We ran DFT-LDA on NH4At (110) (P-43m) (thickness t = 9.2 Å) and found that its valence band maximum below the vacuum level is 4.9 eV.
We ran HSE06+BSE on LaNbO4 (Cmc21) (remark: doubtful) and found that its exciton binding energy (lowest direct state) is 0.531 eV, its first bright exciton energy E_X is 4.250 eV and its index of refraction at 589 nm (excitons included) is 2.332. Experimentally, LaNbO4 (fergusonite, C2/c) has a refractive index of 2.187 (single crystal, greatest principal value).
When Ru5Ni2 (R-3m) is calculated with vdW-DF2 (remark: doubtful: it includes the strain energy of another functional's geometry), the ΔH_f is 0.2 eV/atom.
We ran r2SCAN meta-GGA on Co2Cu3Al2 (R3m) and found that its magnetic moment is 0.5 μ_B/atom.